Task: estimate the GGA-PBEsol result for Cl at the Σ17 (410) symmetric tilt grain boundary ([001] tilt axis) in fcc Cu (Γ = 1/0.79 atoms/nm²) (remark: only its sign in r2SCAN was checked against measurements).
Answer: free-surface minus interface segregation energy per solute atom (Rice-Wang, negative = embrittling), with the solute at its as-cleaved surface site -2.73 eV

Q: What does RPBE give for Zn segregant at the Σ3 (111)[1-10] STGB in bcc Mo (Γ = 1/0.69 atoms/nm²) (remark: only its sign in r2SCAN was checked against measurements)?
A: The change in Griffith work of interfacial separation per solute atom (Rice-Wang, negative if embrittling), solute at the energetically preferred site on either fracture surface is -0.92 eV.